Calculated properties

- Sr2LaGaS5 [Pnma, No. 62]: r2SCAN meta-GGA crystallographic density Dx 3.57 g/cm^3, signed distance to the hull of all other phases (positive above) 148 meV atom⁻¹, cohesive energy per atom 4.70 eV/atom
- rock-salt SrSe [Fm-3m], (100) surface: r2SCAN meta-GGA VBM depth below vacuum 4.8 eV
- BaOs2O6 [P-31m, No. 162]: HSE06 hybrid DFT calculated bandgap 2.1 eV
- LiLu(NO3)4 [I-4], (100) surface: r2SCAN meta-GGA surface energy γ 0.1 J m-2
- BaHgSnTe4 [Ama2, No. 40]: r2SCAN+rVV10 average volume per atom 38 Å^3/atom
- TiMnAs [Pnma, No. 62]: r2SCAN meta-GGA crystallographic density Dx 6.74 g/cm^3, signed distance to the hull of all other phases (positive above) -54 meV atom⁻¹, cohesive energy per atom 4.35 eV/atom, N(EF) 0.26 per eV per atom
- CaTe (calcium telluride) [P63/mmc, No. 194]: diffusion Monte Carlo on cohesion (with LDA's fixed nodes) DMC cohesive energy 4.05 eV/atom; vs experiment: CaTe (Fm-3m): cohesive energy = 662 kJ/mol (heats of formation)
- corundum-type titanium(III) oxide: HSE06 hybrid DFT maximum on-site magnetic moment 0.59 μ_B, volume magnetization μ0M 0.00 T